1. Si, interstitial ruthenium, charge +1, spin 1/2, about D2d symmetry, nucleus: Si with 4 Si at 2.33 to 2.40 Å and 1 Ru at 2.44 Å, 2.44 Å from the atom with the most spin, mean of 4 alike: r2SCAN on HSE06 geometries (remark: the isotropic part lacks core polarization) ²⁹Si Fermi contact term -17.8 MHz, A<sub>dip</sub>(²⁹Si) (A∥ = A<sub>iso</sub> + 2A_dip) -8.93 MHz